Calculated properties

r2SCAN+U gives CuNiHfO4 (space group P1) a net moment of 0.00 μB per atom.
r2SCAN+U predicts that Cr2VO5 (space group Cc) has a volume of 10.0 Å³ per atom.
r²SCAN gives Co2Si (space group Pnma) an energy given off on taking up solid S of 1.03 eV per S atom and a mass that the first step takes up as S of 22.0 %.
r²SCAN predicts that InRuO3 (space group Pnma) has a density of 7.87 g/cm³, an energy above competing phases of 158 meV/atom, a cohesive energy of 4.75 eV/atom and a states at Fermi level of 0.09 per eV per atom.
r²SCAN gives WIr3Si4 (space group R3) a density of 12.80 g/cm³, an energy above competing phases of 220 meV/atom, a cohesive energy of 6.40 eV/atom and a states at Fermi level of 0.46 per eV per atom.
r²SCAN gives LiCa6Ni3O12 (space group P1) a bulk modulus of 120 GPa.
r²SCAN predicts that NaInGe (space group P4/nmm) has a volume of 25.1 Å³ per atom.
r²SCAN predicts that Zr6N7 (space group Cmcm) has a volume of 12.2 Å³ per atom.
r2SCAN+rVV10 gives Zr2W3N6 (space group P6_3/mcm) a largest atomic moment of 0.27 μB, a magnetisation of 0.00 T, a size of the spin polarisation at Fermi level of 0.00 % and a lead of parallel spins over the best other order of -18.9 meV per magnetic atom.
r²SCAN gives Ti2SiN4 (space group Cmmm) an energy of formation of -1.47 eV per atom.
r²SCAN gives KCu2Ni2S3 (space group P4mm) (remark: the magnetic order is undecided) a net moment of 0.00 μB per atom.
r2SCAN+U predicts that cobalt(II) arsenate (space group R-3m) has a mass that the first step gives off as O2 of 4.7 %.
r²SCAN gives MoRe3C2 (space group P-6m2) an energy of formation of 0.04 eV per atom.
r²SCAN gives Sr3V2MoGe3 (space group Pmma) an energy above competing phases of 64 meV/atom and a states at Fermi level of 0.47 per eV per atom.
r2SCAN+rVV10 gives IrP2O5 (space group C2/c) a density of 6.05 g/cm³, an energy above competing phases of 95 meV/atom and a cohesive energy of 5.41 eV/atom.
r2SCAN+U gives MgTi3O6 (space group R-3) a calculated band gap of 1.05 eV.
r2SCAN+U predicts that Gd4MgMnCr2O12 (space group P-1) has an energy of formation of -3.15 eV per atom.
r2SCAN+DMFT at 600 K with a fixed double counting, paramagnetic predicts that ScFeSi (space group Pnma) (double counting: fixed, kelvin: 600) has a paramagnet's gap by DMFT of 0.0 eV.
r²SCAN predicts that CsBiMoSe5 (space group P3) has an energy of formation of -0.57 eV per atom.
r²SCAN predicts that Ga2NbO5 (space group P-1) has an energy of formation of -2.33 eV per atom.
r2SCAN+U gives LiZn2CoMn2O8 (space group P4_32_12) an energy of formation of -1.82 eV per atom.
r²SCAN predicts that Y3ScO6 (space group R3) has a volume of 13.8 Å³ per atom.
r2SCAN+rVV10 predicts that GeIr2O7 (space group Pnma) has a volume of 11.0 Å³ per atom.
HSEsol predicts that Cs2Au2CdBi2 (space group C2/m) has a calculated least direct gap of 2.05 eV, a calculated band gap with spin-orbit coupling of 1.45 eV, a density of 6.31 g/cm³ and an energy above competing phases of 59 meV/atom.
derived from G0W0@HSE06 predicts that ordered NaCd0.5Zn0.5Br2 (space group I-42m) has a widening of HSE06's gap by G0W0 of 1.50 eV.
r²SCAN gives Zn3Ta2O8 (space group C2/c) a bulk modulus of 133 GPa.
r2SCAN+U predicts that ordered CoIn0.5Al0.5O3 (space group P6_3/mcm) has a calculated least direct gap of 2.16 eV.
r²SCAN predicts that NiB3 (space group Pnma) has a density of 4.93 g/cm³, an energy above competing phases of 328 meV/atom, a cohesive energy of 5.60 eV/atom and a states at Fermi level of 0.19 per eV per atom.
r²SCAN gives Zr3Co3GaSi2 (space group Pnma) a volume of 15.2 Å³ per atom.
r²SCAN gives ZnCr2Te4 (space group Fd-3m) an energy of formation of -0.49 eV per atom.
r2SCAN+U gives Ca3ZnCoO6 (space group C2/c) a calculated band gap of 0.62 eV.
r2SCAN+rVV10 predicts that Cu2RuS3 (space group Pca2_1) has a calculated band gap of 0.61 eV.